{"compound": "ZrSiO4", "space_group": "#141", "system": "zirconium–oxygen divacancy (VZr–VO), charge -2, atom: O with 2 Si at 1.65 to 1.76 Å and 1 Zr at 2.35 Å, 4.2 Å from the defect", "method": "r2SCAN", "Bader charge of O (ground state) [e]": -1.62, "change in the Bader charge of O (from the perfect crystal) [e]": -0.14}
{"compound": "isolated system of one neutral carbon atom and one neutral thallium atom", "system": "lowest of the calculated electronic states", "method": "scalar-relativistic r²SCAN", "energy of the next electron configuration found above the lowest (0.5 Å apart) [eV]": 0.52, "energy of the next electron configuration found above the lowest (1.5 Å apart) [eV]": 0.89, "energy of the next electron configuration found above the lowest (1.6 Å apart) [eV]": 0.32, "energy of the next electron configuration found above the lowest (1.8 Å apart) [eV]": 0.59}